rev-vdW-DF2//r2SCAN+rVV10 gives an inhibitor layer of (diethylamino)trimethylsilane (bound by SiMe3(NEt2) → SiC7H18N* + ½ H2) on Cu(111) (clean surface) (1.48 nm² cell) (remark: r2SCAN+rVV10 missed its lab check on layers' densities and losses; this layer may not form) a reaction energy per added molecule from 0 to 0.7 per nm² of -0.07 eV.